Crystal	Space group	Case	Method	Remark	Result	experiment
HfZrC2	P4/mmm	(110) surface, 11.5 Å film	LDA	-	average DOS within approximately ±0.2 eV of the Fermi level 0.194 states/eV per atom	-
V2RuIrO8	P2/m, monoclinic	-	LDA	doubtful	highest spin moment of any atom 0.143 Bohr magnetons	-
MoReS4	Pmma, orthorhombic	two-dimensional crystal, 1 layer	rev-vdW-DF2	-	cleavage energy 0.5 J m-2	-
yttrium nickel borocarbide	Fmmm, orthorhombic	-	PBEsol	-	average DOS within approximately ±0.4 eV of the Fermi level 0.411 states/eV per atom	-
W2MoS3Se3	Cm, monoclinic	-	PET-OMat-S+D3(BJ) (machine-learned potential)	-	average volume per atom 19 A^3/atom	-
ReFe3	-	film with its surfaces parallel to the (0001) planes, about 10 Å thick ({0001} on the underlying hexagonal axes), with Os for the outermost Fe	PBE	doubtful	average DOS within approximately ±0.2 eV of the Fermi level 1.019 states/eV per atom	-
CoNiCuAl3	Amm2, orthorhombic	(010) face, 4.1 Å film	PBEsol	-	theoretical band gap 0.0 eV	-
GaAlSb2	R3m, rhombohedral	(11-20) face, 4.4 Å film	r2SCAN	doubtful: it includes the strain energy of another functional's geometry	γ_surf 0.5 J m-2	-
MoSiC2	P3m1, trigonal	(11-20) face, 4.6 Å film	r2SCAN+rVV10	doubtful: it includes the strain energy of another functional's geometry	γ_surf 2.3 J m-2	-
Mg2CdZnS2O2	Pm, monoclinic	-	PBEsol	doubtful	ε(0) 10	-
ZrSnS4	C2/m, monoclinic	two-dimensional crystal, 2 layers	HSEsol	-	electron affinity (EA) 6.2 eV	-
hcp zirconium	-	V_Zr[0], 36-atom cell, from the pure elements	PBEsol	-	formation energy 2.1 eV	Zr (β (bcc), Im-3m): vacancy formation energy = 1.75 eV